First-principles data

rev-vdW-DF2//r2SCAN+rVV10 predicts that the reaction SiHCl* → SiH* + Cl* (decomposition of an adsorbed fragment; the group's Cl moves to a surface Si atom that is two bonds from its site) bridging the two atoms of one dimer (Si and Si) on otherwise clean 2×1 surface of fully strained Si0.5Ge0.5(001) on Si, in-plane strain −2.0% (periodic surface cell, 2.36 nm²) (remark: r2SCAN+rVV10 missed its lab check on barriers; may be too high, as neighbouring dimers tilt alike at a saddle; one random arrangement of the alloy) has an activation energy barrier (Ea) of 0.47 eV and an activation energy of the reverse reaction of 0.51 eV.
HSE06-D3(BJ)//r2SCAN+rVV10 with a ωB97M-V cluster correction gives the etch step (*Si)3Si(OCH3) + HF(g) → (*Si)2SiF(OCH3) + *SiH (HF breaking the Si-Si back bond) on (111) surface of silicon with every outermost atom terminated by a single hydrogen atom (supercell cross-section 1.15 nm²) (remark: r2SCAN+rVV10 missed its lab check on barriers) a forward barrier from the adsorbed state of 2.14 eV, an ETS (relative to separated reactants) of 1.75 eV and a reverse barrier height of 2.32 eV.